Computed values

Task: estimate the LAK on r²SCAN geometries result for an O atom (bonded to 4 In; to 3 In without the defect; 2.60 Å from the defect) at an O vacancy holding two H (charge 0; as two H on metals; the missing O was bonded to 4 In; nearest metals In at 1.9 Å, In at 2.1 Å, In at 2.4 Å, In at 2.6 Å and In at 3.4 Å) in amorphous In-Zn oxide (In:Zn = 2:1) (remark: such values missed their lab check; a learned potential made the glass).
Answer: ¹⁷O quadrupole coupling constant (C_Q) -3.24 MHz

Q: What does HSE06 ΔSCF on r²SCAN geometries give for a Ga atom (with a share of the trapped electrons; neighbours O at 1.83, 1.85 and 1.85 Å; nearest metal In at 2.79 Å; 1.63 Å from the defect) at an O vacancy with one H 4.3 Å away (charge -1; as H on metal; the missing O was bonded to 1 In and 2 Ga; the metals nearest to the vacant site are Ga at 1.6 Å, Ga at 1.7 Å, In at 1.8 Å, Ga at 2.7 Å and Ga at 4.2 Å) in amorphous indium-gallium oxide (1:1 In:Ga) (remark: not checked against measurements; a learned potential made the glass; metals trap two of the electrons, and in HSE06 such forms are almost never as stable as charge +1; without the cell's charged background, about 0.2 eV higher per unit of positive charge)?
A: The ΔBE(Ga 2p) relative to the Ga mean in the defect-free film is -0.53 eV.

Q: What does r²SCAN give for an O vacancy near the interface of amorphous La2O3 on amorphous HfO2 (4.1 Å into the amorphous HfO2 from interface 2, at a site bonded to 3 Hf) (remark: one site in one model; the same calculation in HSE06 missed its lab check)?
A: The defect level (+1/0) above EV of a-La2O3 is 2.49 eV.

Task: estimate the r²SCAN molecular dynamics result for the recoil ejection of S from the surface of (100) surface of molybdenum, initially bare, with 10.1 sulfur atoms added per square nanometer (T = 0 K, cell area A = 0.79 nm², outward recoil ⊥ surface, outermost S bound to 4 substrate Mo atoms) (remark: this method missed its lab check on differences between elements' cohesive energies; from the kinematics of one elastic head-on hit from behind, so not a sputtering threshold).
Answer: binary-collision lower limit on the He ion energy needed for the threshold recoil 14.0 eV, binary-collision lower limit on the Ne ion energy needed for the threshold recoil 5.83 eV, binary-collision lower limit on the Ar ion energy needed for the threshold recoil 5.59 eV, binary-collision lower limit on the Kr ion energy needed for the threshold recoil 6.90 eV, binary-collision lower limit on the Xe ion energy needed for the threshold recoil 8.76 eV and threshold electron energy for knock-on ejection 75.2 keV

Task: estimate the LAK on r²SCAN geometries result for aluminum-doped Zn2SnO4 (P4122) (Al on 3.12% of Zn sites, 7.7 × 10²⁰ Al atoms per cm³) (uncharged dopants in a regular array, each next to 6 oxygen atoms, r2SCAN lattice as before doping, SOC ignored) (remark: the same calculation in HSE06 missed its lab check).
Answer: Fermi level position with respect to the valence band edge (EF − Ev) 3.176 eV, optical band gap widening 0.906 eV, m*e,opt 0.403 mₑ and bare plasma energy 1.63 eV

Task: estimate the DD-PBE0 + transition-state theory with r²SCAN prefactors result for hydrogen interstitial defect in a-In-Si-O, In/Si = 14/1 (152-atom model no. 6) (remark: a learned potential made the glass; the activation energy is too high, to judge by measurements on In-Ga-Zn oxides).
Answer: Arrhenius activation energy of the defect diffusivity (q = +1, 100–400 °C) 1.30 eV and lg(D0 / cm² s⁻¹), charge state +1, Arrhenius fit over 100–400 °C -1.3

Q: What does r²SCAN+rVV10//rev-vdW-DF2 give for MoOBr4* → MoOBr3* + Br* on the Si-terminated Mo5Si3(110) surface (remark: this method puts whole depositions too far uphill)?
A: The energy of reaction with all species adsorbed separately is -1.28 eV.

Q: What does DD-RSH-CAM give for the O_i defect in ordered Ga0.875Al0.125As in F-43m (ordered alloy)?
A: The closest oxygen–aluminum distance, charge state 0 is 1.69 Å and the closest oxygen–aluminum distance, charge state -2 is 1.82 Å.